compound  method  result
AlCl2I adsorbed on Al/Ir-terminated IrAl(110)  rev-vdW-DF2  change in zero-point energy upon adsorption 0.01 eV; Bader charge on the adsorbate (net) 0.27 e; ΔΦ<sub>ads</sub> at an area of 1.02 nm² per adsorbate 0.29 eV; maximum harmonic vibrational wavenumber of the adsorbate 533 1/cm
SiCl<sub>3</sub>I adsorbed on δ-Ni<sub>2</sub>Si(100) (b < a < c setting) with Ni termination  rev-vdW-DF2  change in zero-point energy upon adsorption 0.02 eV; Bader charge on the adsorbate (net) 0.03 e; ΔΦ<sub>ads</sub> at an area of 1.05 nm² per adsorbate -0.67 eV; maximum harmonic vibrational wavenumber of the adsorbate 581 1/cm
Ni(EtCp)2 adsorbed on Al/Ni-terminated NiAl(110)  rev-vdW-DF2  change in zero-point energy upon adsorption 0.02 eV; Bader charge on the adsorbate (net) 0.19 e; ΔΦ<sub>ads</sub> at an area of 1.64 nm² per adsorbate -1.10 eV; maximum harmonic vibrational wavenumber of the adsorbate 3154 1/cm
PF<sub>3</sub> on Ru/Si-terminated RuSi(110) (CsCl prototype)  rev-vdW-DF2  change in zero-point energy upon adsorption 0.05 eV; Bader charge on the adsorbate (net) -0.03 e; ΔΦ<sub>ads</sub> at an area of 0.97 nm² per adsorbate 0.11 eV; maximum harmonic vibrational wavenumber of the adsorbate 821 1/cm